Q: What does DFT-HSE06 give for interstitial C near the interface of nitrided SiO2 on the polar faces of 4H-SiC (0.6 Å into the amorphous SiO2 from interface 2, the C face, (000-1), of 4H-SiC against nitrided SiO2, bonded to 1 C + 3 Si at charge +2, bonded to 1 C + 2 Si at charge -4) (remark: one site in one model; the defect moves or rebonds away from this site; this method missed its lab check)?
A: The C-13 Fermi contact hyperfine constant A_iso of the most spin-polarized atom, charge state -1 is 93.3 MHz.